KCu(CO3)2 [R-3]; DFT (r2SCAN); Cu atomic magnetic moment μ(Cu): 1.01 μB; O atomic magnetic moment μ(O): 0.12 μB
BiPd2BaAs [P21/m, #11]; DFT (r2SCAN); formation energy per atom: -0.77 eV atom⁻¹
Pt7Ca2BaB2 [R-3m, #166]; DFT (r2SCAN); nearest-neighbour Pt–B distance: 2.19 Å; shortest Pt–Pt bond length: 2.78 Å; nearest-neighbour Ca–Pt distance: 3.18 Å; nearest-neighbour Ba–Pt distance: 3.19 Å
HfMo2Be9 [R-3m]; DFT (r2SCAN); optical dielectric constant (real part, 633 nm): 1.4; dielectric loss factor ε″ at 633 nm wavelength: 31
Pr5C2Cl9 [P-1]; DFT (r2SCAN); formation energy per atom: -2.17 eV atom⁻¹
PuIn2NaBr6 [R3, #146]; r2SCAN+rVV10; spontaneous magnetization: 0.17 T
Ag2SbTeS4 [C2/c, #15]; DFT (r2SCAN); volume per atom: 21.8 Å^3/atom
Pd4Cu3O12 [Im-3, #204]; DFT (r2SCAN); optical dielectric constant (real part, 633 nm): 6.6; dielectric loss factor ε″ at 633 nm wavelength: 13
Na3CeU2N6 [C2/m]; DFT (r2SCAN); nearest-neighbour U–N distance: 2.14 Å; nearest-neighbour Ce–N distance: 2.37 Å; nearest-neighbour Na–N distance: 2.56 Å
Ir3Co [Pmmm, #47]; DFT (r2SCAN); G: 189 GPa; elastic modulus (E): 474 GPa; transverse contraction ratio: 0.25; mass density: 19.6 g/cm^3; K: 320 GPa; universal elastic anisotropy (AU): 0.44
PaSe4Br6 [P-1, #2]; r2SCAN+rVV10; average QTAIM charge of Pa: 2.43 e; average QTAIM charge of Se: 0.15 e; average QTAIM charge of Br: -0.51 e
AgRhK2H6 [P-3m1, #164]; DFT (r2SCAN); E_hull: 14 meV atom⁻¹; atomization energy per atom: 2.70 eV atom⁻¹; mass density: 3.26 g/cm^3
VRuIr2 [Ama2]; DFT (r2SCAN); avg. Bader vol. (V): 8.6 Å^3; avg. Bader vol. (Ru): 14.1 Å^3; avg. Bader vol. (Ir): 16.0 Å^3
Ca2IrZn6 [P-3m1]; DFT (r2SCAN); imaginary part of the interband dielectric function at 3 eV: 11; imaginary part of the interband dielectric function at 5 eV: 3.7
PuAg3Li2O6 [C2/m, #12]; DFT (r2SCAN); electron effective mass: 2.00 mₑ
Co4Y3Ge4 [I-43m, #217]; DFT (r2SCAN); nearest-neighbour Co–Ge distance: 2.26 Å; nearest-neighbour Y–Ge distance: 2.97 Å